SOGGA run on FePt2Zn (P4/mmm), +1.2% biaxial strain in the (001) plane finished: net moment = 0.87 μB/atom
DFT-r2SCAN run on IrCo7Ti8 (I4/mmm), at p = 4 GPa finished: net moment = 0.44 μB/atom
DFT-PBEsol run on Cu3CaO4 (Cmmm), uniaxial [010] strain of -0.5% finished: net moment = 0.04 μB/atom
DFT-PBEsol run on MnCrFe2 (Fm-3m) finished: net moment = 1.19 μB/atom
AM05 run on Pt3Mo (Pm-3m), +1.5% biaxial strain in (001), no Poisson relaxation finished: net moment = 0.44 μB/atom
MS-PBEl run on InFe3Mg2 (R-3m) finished: net moment = 1.23 μB/atom
revTPSS run on Ni4Co2FeMn (Pmm2), -4.5% biaxial strain in (001), no Poisson relaxation finished: net moment = 1.39 μB/atom
r²SCAN-L run on MnFePt2Ni4 (Pmm2) finished: net moment = 1.27 μB/atom
v2-sregTM run on Al5Co6W (Cmmm), FM spin arrangement finished: net moment = 0.28 μB/atom
DFT-r2SCAN run on AlCo7 (Fm-3m), -0.8% biaxial strain parallel to (001) finished: net moment = 1.45 μB/atom
PBEsol+SOC run on Fe3VZr2 (R-3m), parallel magnetic moments finished: net moment = 0.28 μB/atom
DFT-PBEsol run on PtPdFe2Te8 (C2/m), -1% biaxial strain parallel to (001) finished: net moment = 0.15 μB/atom
HISS run on Fe7Nb6 (R-3m), at p = 2 GPa finished: net moment = 1.25 μB/atom
vdW-DF-cx run on Al3Ag3Co2 (P4/mmm), at p = 5 GPa finished: net moment = 0.07 μB/atom
rVV10 run on VZrHfTe6 (Cm), FM spin arrangement finished: net moment = 0.18 μB/atom
DFT-PBEsol run on spinel Ni2MgO4 finished: net moment = 0.29 μB/atom